DFT results

NH2/NH-terminated amorphous Si3N4 (4.3 NH2/nm², 4.3 NH/nm²), HfCl4 adsorbed on a full inhibitor layer of (3-aminopropyl)triethoxysilane (bound by APTES → SiC9H22NO3* + H*; 1.7 per nm²), surface cell area 1.16 nm²
functional: transition-state theory on ωB97M-V//r2SCAN+rVV10
remark: not checked against measurements; one patch of a glass that a learned potential made; the reference layer relaxed to a lower form; the slab has a lower form; with estimated vibrations
Arrhenius E_a for molecular desorption at 250 °C: 1.94 eV
common logarithm of k_des in s⁻¹ for the molecularly adsorbed species leaving intact at 150 °C: -6.0
common logarithm of k_des in s⁻¹ for the molecularly adsorbed species leaving intact at 250 °C: -1.5
common logarithm of k_des in s⁻¹ for the molecularly adsorbed species leaving intact at 350 °C: 1.4

W(110) (clean surface), MoO2Cl2 adsorbed on a full inhibitor layer of butanethiol (bound by BuSH → C4H9S* + ½ H2; 6.1 per nm²), lateral cell area 1.48 nm², under 10 Pa of gas
functional: transition-state theory on optB88-vdW//r2SCAN+rVV10
remark: not checked against measurements; it binds more strongly between the inhibitors; rates may be too high at low temperature; the adsorbed precursor is ionized, so this holds only at about one per cell; with estimated vibrations
log10(equilibrium coverage) of the molecularly adsorbed species at 400 °C, as a fraction of sites and with reactions neglected: -7.4

a-HfO2 (6.7 OH/nm²), reaction O-H* + HfCp(OMe)3 → O-Hf(OMe)3* + CpH (HfCp(OMe)3 = (cyclopentadienyl)trimethoxohafnium) at a full inhibitor layer of (dimethylamino)trimethylsilane (bound by SiMe3(NMe2) + H* → SiC3H9* + C2H7N; 2.5 per nm²), lateral cell area 1.19 nm², under 10 Pa of gas
functional: transition-state theory on r2SCAN+rVV10
remark: not checked against measurements; one patch of a glass that a learned potential made; with estimated vibrations
log10 of the prefactor of the reaction from the adsorbed state in s⁻¹ at 250 °C: 7.3
common logarithm of the forward reaction rate coefficient (per second, from the adsorbed state) at 250 °C: -11.3

Ru(0001) (clean surface), bis(ethylcyclopentadienyl)ruthenium adsorbed on a full inhibitor layer of acetone (bound by acetone → C3H5O* + ½ H2; 4.4 per nm²), less one molecule per cell,, surface cell area 1.57 nm²
functional: transition-state theory on optB88-vdW//r2SCAN+rVV10
remark: not checked against measurements; with estimated vibrations
Arrhenius E_a for molecular desorption at 250 °C: 1.26 eV
common logarithm of k_des in s⁻¹ for the molecularly adsorbed species leaving intact at 150 °C: 3.2
common logarithm of k_des in s⁻¹ for the molecularly adsorbed species leaving intact at 250 °C: 6.1
common logarithm of k_des in s⁻¹ for the molecularly adsorbed species leaving intact at 350 °C: 8.0

wurtzite CoO(0001) with 5.7 bridging OH per nm² (a model of cobalt's native oxide), carrying the product of MoO2Cl2 → MoO2Cl* + Cl*, reaction MoO2Cl* + H2 → MoHO2* + HCl, 1.40 nm² cell, gas at 10 Pa
functional: transition-state theory on r2SCAN+rVV10
remark: not checked against measurements
Arrhenius activation energy referenced to the adsorbed state at 250 °C: 1.29 eV
log10 of the prefactor of the reaction from the adsorbed state in s⁻¹ at 250 °C: 10.2
common logarithm of the forward reaction rate coefficient (per second, from the adsorbed state) at 250 °C: -2.2
log10 of the back-reaction rate constant in s⁻¹ at 250 °C: 11.3
log10 of the reactive sticking probability at 250 °C: -14.5

amorphous RuO2 film on Ru(0001) bearing 3.8 OH/nm² (model of the native oxide on Ru), tricarbonyl(trimethylenemethane)ruthenium adsorbed on a full inhibitor layer of acetylacetone (enol) (bound by Hacac + OH* → C5H7O2* + H2O; 2.5 per nm²), surface cell area 1.57 nm²
functional: optB88-vdW//r2SCAN+rVV10
remark: not checked against measurements; its electronic state is in doubt; one patch of a glass that a learned potential made
ΔE_ads for the molecularly adsorbed state (negative = stable): -1.16 eV

uncovered cubic TaN(100) in a distorted form, reaction Mo(PhEt)2 → C16H19Mo* + H* (by C-H scission, on the surface's metal atoms; Mo(PhEt)2 = bis(ethylbenzene)molybdenum), surface cell area 1.54 nm²
functional: r2SCAN+rVV10
remark: this method missed its lab check on barriers; a higher saddle may lie on the way; a structure isn't fully relaxed; the ideal slab's distortion is peculiar to this cell
ΔE‡ relative to the separated reactants: -0.97 eV

bare Mo(110), reaction MoO2Cl2 → MoOCl2* + O* at a full inhibitor layer of hexanethiol (bound by HexSH → C6H13S* + ½ H2; 5.9 per nm²), less one molecule per cell,, 1.54 nm² cell, gas at 10 Pa
functional: transition-state theory on r2SCAN+rVV10
remark: not checked against measurements; from a constrained structure, not a true saddle; the adsorbed precursor is ionized, so this holds only at about one per cell; the inhibitors move aside, over an unknown barrier; the reference layer relaxed to a lower form; the top may be a constrained point on the way into the layer; with estimated vibrations
Arrhenius activation energy referenced to the adsorbed state at 400 °C: 0.56 eV
log10 of the prefactor of the reaction from the adsorbed state in s⁻¹ at 400 °C: 12.2
common logarithm of the forward reaction rate coefficient (per second, from the adsorbed state) at 400 °C: 8.0

bare Ru(0001) vs. a-SiO2 (4.1 OH/nm²), initial uptake of Co(CO)3(NO) with no inhibitor, precursor gas at 10 Pa
functional: transition-state theory on optB88-vdW//r2SCAN+rVV10 (no better than guessing on published processes)
remark: r2SCAN+rVV10 missed its lab check on sticking probabilities; first steps on ideal surfaces, not a film's selectivity; one patch of a glass that a learned potential made; the slab has a lower form; this approach missed its lab check on selectivity; uptake on Ru(0001) may be too high
log10 of the uptake rate ratio of Ru(0001) to SiO2 at 150 °C: 10.9
log10 of the uptake rate ratio of Ru(0001) to SiO2 at 250 °C: 9.5
log10 of the uptake rate ratio of Ru(0001) to SiO2 at 350 °C: 8.5

a-Ta2O5 (4.7 OH/nm²), reaction C2H5O* + H2O → EtOH + OH* at a full inhibitor layer of ethanol (bound by EtOH + OH* → C2H5O* + H2O; 4.7 per nm²), surface cell area 1.27 nm²
functional: r2SCAN+rVV10
remark: one patch of a glass that a learned potential made; the slab has a lower form
Bader atomic charge of the Ta atom taking part in the reaction, at the transition state: 3.02 e
Bader atomic charge of the H atom taking part in the reaction, at the transition state: 0.63 e

bare Cu(100), reaction Ru(EtCp)2 → C14H17Ru* + H* (by C-H scission; Ru(EtCp)2 = bis(ethylcyclopentadienyl)ruthenium) at a full inhibitor layer of aniline (bound by aniline → C6H6N* + ½ H2; 3.9 per nm²), 1.01 nm² cell, gas at 10 Pa
functional: transition-state theory on optB88-vdW//r2SCAN+rVV10
remark: not checked against measurements; assumes that the H is carried off; crowded by its periodic images; with estimated vibrations
log10(net TOF / s⁻¹) at 150 °C, without competing reactions: -21.5
log10(net TOF / s⁻¹) at 250 °C, without competing reactions: -17.6
log10(net TOF / s⁻¹) at 350 °C, without competing reactions: -14.8

amorphous MoO3, OH coverage 4.1 nm⁻² (native MoOx model), reaction Ru(PhEt)(Et-chd) → C16H21Ru* + H* (by C-H scission; Ru(PhEt)(Et-chd) = (1-ethyl-1,4-cyclohexadiene)(ethylbenzene)ruthenium), surface cell area 1.46 nm²
functional: r2SCAN+rVV10
remark: not checked against measurements; one patch of a glass that a learned potential made
E(adsorbed products) − E(separated reactants): -2.03 eV

bare (100) face of TiN, reaction Ru(EtCp)(NC4H4) → C11H12NRu* + H* (by C-H scission, on the surface's metal atoms; Ru(EtCp)(NC4H4) = (ethylcyclopentadienyl)(pyrrolyl)ruthenium), surface cell area 1.16 nm²
functional: optB88-vdW//r2SCAN+rVV10
remark: r2SCAN+rVV10 missed its lab check on barriers; a lower, reacted state exists; a structure isn't fully relaxed
activation barrier from the adsorbed state: 1.08 eV

NH2/H-terminated Si(100)-(2×1) (one of each per dimer, all NH2 on the same side of the dimer row), reaction N-H* + MoCl5 → N-MoCl4* + HCl, surface cell area 1.18 nm²
functional: r2SCAN+rVV10
remark: this method missed its lab check on barriers; a higher saddle may lie on the way; includes a rearrangement of the surface; the adsorbed molecule has a nearly broken bond; the saddle covers only part of the step; the saddle may be that of another motion
activation barrier from the adsorbed state: 1.11 eV

bare NiSi(010), in the setting Pnma, whose b is the shortest axis, reaction MoO2Cl2 → MoOCl2* + O* at a full inhibitor layer of aniline (bound by aniline → C6H6N* + H*; 2.7 per nm²), less one molecule per cell,, 1.13 nm² cell
functional: r2SCAN+rVV10
remark: the slab has a lower form
Bader atomic charge of the Si atom taking part in the reaction, at the transition state: 1.11 e
Bader atomic charge of the Mo atom taking part in the reaction, at the transition state: 1.63 e
Bader atomic charge of the O atom taking part in the reaction, at the transition state: -1.54 e

a-Si3N4 (4.3 NH2/nm², 4.3 NH/nm²) vs. a-SiO2 (4.1 OH/nm²), initial uptake of bis(2,4-dimethylpentadienyl)ruthenium with no inhibitor, precursor gas at 10 Pa
functional: transition-state theory on HSE06-D3(BJ)//r2SCAN+rVV10 (no better than guessing on published processes)
remark: r2SCAN+rVV10 missed its lab check on sticking probabilities; first steps on ideal surfaces, not a film's selectivity; one patch of a glass that a learned potential made; the slab has a lower form; this approach missed its lab check on selectivity; uptake on Si3N4 may be too high; uptake on SiO2 is rough
log10(R_Si3N4/R_SiO2) for uptake at 250 °C: -0.3